Within GGA-PBEsol, the (11$\bar{2}$0) surface of trigonal AgCuI$_2$ (silver copper iodide) (space group P3m1, #156) (8.6 Å film) is found to have a surface formation energy of 0.09 J/m².
Within PET-OMat-S+D3(BJ) (machine-learned potential), a neutral Li interstitial in MgO (space group Fm-3m) (54-atom cell, Mg-rich) is found to have a formation enthalpy of 3.92 eV.
The (11-20) surface of FePtNi2 (space group P-6m2) (3.9 Å film) was studied in GGA-PBE, where its DOS within ~0.2 eV of E$_F$ equals 1.099 states/eV per atom, its DOS spin polarization near E$_F$ equals -53.15 % and its largest local spin magnetic moment μ$_{spin}$ equals 2.997 μ_B.
When VO2 (P21/c) is measured, the work function is 4.81 eV. rutile vanadium dioxide (100) (6.8 Å film) was studied in revPBE, where its electron work function equals 5.41 eV.
Within DFT-LDA, a sheet of 2H-tantalum(IV) sulfide (2 layers) is found to have a DOS within ~0.2 eV of E$_F$ of 0.737 states/eV per atom.
Within WC, the (010) surface of orthorhombic Na$_5$LiC$_6$ (sodium lithium carbide) (space group Imm2, #44) (6.1 Å film) is found to have an ionization energy of 4.43 eV.
In the lab, CdSeO3 (phase not stated) shows a formation enthalpy of -139.1 kcal/mol (298 K). Within r2SCAN meta-GGA, orthorhombic cadmium selenite (space group Pnma, #62) (remark: doubtful: it includes the strain energy of another functional's geometry) is found to have an E$_f$ of -1.14 eV per atom.
cubic Ag-Cu-Ni-Sn compound AgCuNiSn (space group F$\bar{4}$3m, #216) was studied in PET-MAD-S 1.6 (machine-learned potential), where its volume equals 14.9 Å³/atom.
Within GGA-PBE, the (100) surface of SiGeO4 (space group Cmmm) (6.1 Å film) is found to have an electron affinity χ of 5.12 eV.
Within GGA-PBEsol, monoclinic GeSi$_2$C$_2$Sn (010) (space group Cm, #8) (3.4 Å film) is found to have an electron affinity χ of 3.75 eV.
Within optB88-vdW, rhombohedral Cu$_3$AgO$_2$ (copper silver oxide) (space group R$\bar{3}$m, #166) is found to have a calculated band gap E$_g$ of 0.65 eV.
orthorhombic WTe$_2$CrO$_{12}$ (space group Pmm2, #25) was studied in GGA-PBE (remark: doubtful), where its average bond length from Te to its 5 closest atoms equals 1.918 Å.
A sheet of NbWS4 (space group Cm) (1 layer) was studied in PBE+D3(BJ), where its electron work function equals 5.87 eV.
A sheet of MoW$_3$S$_8$ (molybdenum tungsten sulfide) was studied in LAK, where its electron affinity χ equals 3.93 eV.
Within GGA-PBEsol, a neutral Cd vacancy (next to 3 S and 1 Se) in trigonal Zn$_6$Cd$_2$S$_7$Se (space group P3m1, #156) (48-atom cell) is found to have an average nearest-neighbor outward relaxation at the defect site of -0.290 Å and a largest displacement of a host atom of 0.299 Å.
monoclinic Sb$_4$Se$_3$Te$_3$ (010) (space group C2/m, #12) (6.2 Å film) was studied in GGA-PBEsol, where its surface formation energy equals 0.51 J/m².
Within RPBE, a sheet of monoclinic WMoTe$_4$ (tungsten molybdenum telluride) (space group C2/m, #12) (2 layers) is found to have an electron affinity χ of 3.62 eV.
Within revPBE, the (010) surface of monoclinic Al$_5$InAs$_6$ (aluminum indium arsenide) (space group Cm, #8) (18.3 Å film) is found to have an ionization energy of 5.07 eV.
P at the C position (next to 3 Ti and 3 Zr) in trigonal ZrTi$_2$C$_3$ (zirconium titanium carbide) (space group P$\bar{3}$m1, #164) (1 in 12) was studied in optB88-vdW, where its DOS within ~0.4 eV of E$_F$ equals 0.204 states/eV per atom.
Within RPBE, tetragonal TiHfPbCaO$_6$ (space group I$\bar{4}$, #82) is found to have a calculated band gap E$_g$ of 2.63 eV.
Neutral Mg on the Al site in rhombohedral MgInAlO$_4$ (magnesium indium aluminum oxide) (space group R3m, #160) (28-atom cell, from the pure elements) was studied in GGA-PBE (remark: doubtful: it includes the strain energy of another functional's geometry), where its formation enthalpy equals 3.01 eV.
Within PBE+D3, delafossite copper indium oxide (10$\bar{1}$0) (3.8 Å film) is found to have a surface formation energy of 1.50 J/m².
trigonal zinc silicon nitride (11$\bar{2}$0) (space group P3m1, #156) (4.6 Å film) was studied in GGA-PBE, where its ionization energy equals 5.59 eV.
Within GGA-PBEsol, Fe substituting for Ru in B2 RuAl (space group Pm-3m) (1 in 16) is found to have a unit-cell parameter a of 2.973 Å, a mean distance between the dopant and its 8 nearest neighbours of 2.610 Å and a volumetric strain based on volume per atom of -0.276 %.